{"compound": "NbVB", "space_group": "I4/mmm", "system": "(100) surface, 9.9 Å film", "method": "optB88-vdW", "DOS within ~0.2 eV of EF [states/eV per atom]": 0.693}
{"compound": "(001) Ru₃Cr surface", "space_group": "Pmmn", "system": "9.2 Å thick film", "method": "r2SCAN+rVV10", "DOS within ~0.2 eV of EF [states/eV per atom]": 0.930}
{"compound": "(100) BiSb₃Te₆ surface", "space_group": "Imm2", "system": "4.3 Å thick film", "method": "HISS", "remark": "doubtful", "DOS within ~0.2 eV of EF [states/eV per atom]": 0.307}
{"compound": "(010) InAu₃Pd surface", "space_group": "Cmcm", "system": "10.7 Å thick film", "method": "DFT-HSE06", "DOS within ~0.2 eV of EF [states/eV per atom]": 0.339}